DFT results

Task: estimate the r²SCAN+rVV10//rev-vdW-DF2 result for Al(N(CH3)2)(EtCp) adsorbed on Al-terminated Ni2Al3(10-11) (remark: the same calculation in rev-vdW-DF2 missed its lab check).
Answer: formation energy taking Al(s), CH4(g), NH3(g) and H2(g) as the reference states 7.42 eV

Task: estimate the r²SCAN+rVV10 result for the reaction Si-O + NH3 → Si-NH2 + H-O of one molecule with one Si-O bond in amorphous Zn2SiO4 network (at one 1.65 Å bond picked for a low product, with the attacked Si bonded to 4 O, and the leaving O to 1 Si and 2 Zn at angles of 119° and 123° to the bond, in the product) (remark: a learned potential made the glass; other bonds change too).
Answer: QTAIM charge of the attacked Si center 3.19 e, Bader charge of the leaving oxygen -1.27 e, q_Bader(N of the molecule) -1.66 e and net atomic charge of the transferred H from Bader analysis 0.62 e

Task: estimate the DFT (r2SCAN) result for Ru migration by the vacancy mechanism in IrAl (Pm-3m) (starting from Ru on Al's site and a vacancy of Al, whose lowest pair has Ru moved to Ir's site) (remark: this method missed its lab check; the ideal crystal is unstable in this method; an upper bound).
Answer: diffusion activation energy at constant vacancy concentration 2.04 eV

Task: estimate the r²SCAN+rVV10 result for the reaction N-H* + Zr(MeCp)2Me(OMe) → N-Zr(MeCp)2(OMe)* + CH4 (first ligand exchange) on β-Si3N4(0001) functionalized with 6.0 NH2 and 6.0 NH per square nanometer (A_cell = 1.50 nm²).
Answer: final length of the Zr-N bond formed in the reaction 2.13 Å

Task: estimate the DFT (r2SCAN) result for an O atom (of a hydroxyl; neighbours Ga at 2.10 Å (which has 5 O), In at 2.18 Å (5 O), In at 2.32 Å (6 O); H at 0.976 Å; 0.98 Å from the defect) at interstitial H (charge -1; as a hydroxyl; nearest metals Ga at 2.5 Å, Ga at 2.6 Å, In at 2.6 Å, Ga at 2.8 Å and In at 2.8 Å) in amorphous In-Ga oxide (In:Ga = 1:2) (remark: not checked against measurements; a learned potential made the glass; metals trap two of the electrons, and in HSE06 such forms are almost never as stable as charge +1; includes a lasting rearrangement of the glass; without the cell's charged background, about 0.2 eV higher per unit of positive charge; with the core hole its sign may differ).
Answer: O 1s XPS binding energy shift (initial-state approximation) referenced to the mean of all O sites in the defect-free film 1.14 eV and ΔEB(O 1s, initial state) with respect to the same site in the defect-free cell 1.21 eV

Task: estimate the r²SCAN on r²SCAN+rVV10 geometries result for the reaction Si-N + H2 → Si-H + H-N of one molecule with one Si-N bond in amorphous Hf2Si2O5N2 network (single site selected for a low product, r(Si–N) = 1.78 Å, 3 O + 1 N on the attacked Si, 3 Si on the leaving N, angles to the bond 116°/120°) (remark: barely checked against measurements; a learned potential made the glass; probably about 0.2 eV too low, to judge by coupled cluster on molecules; the search is unsure in glasses with a metal).
Answer: reaction barrier measured from the free molecule and the empty glass 1.65 eV and energy barrier relative to the most stable pre-reaction complex at the bond 1.19 eV

Task: estimate the r²SCAN on HSE06 geometries result for substitutional lutetium on the hafnium site paired with substitutional zirconium on the hafnium site (Lu_Hf–Zr_Hf) in monoclinic HfO2 (charge +1, spin 1, about C1 symmetry, nucleus: Hf with 7 O at 2.04 to 2.20 Å, 2.11 Å from the atom with the most spin).
Answer: ∫(ρ↑ − ρ↓) dV over the atom's Voronoi cell -0.017 electrons

Q: What does DFT (r2SCAN) give for O at the Σ5 (001) twist GB in fcc Al (most favorable segregation site, 1 solute per 0.80 nm²)?
A: The nearest Al neighbor distance of the O solute is 1.88 Å and the Voronoi volume VV of solute O is 10.6 Å³.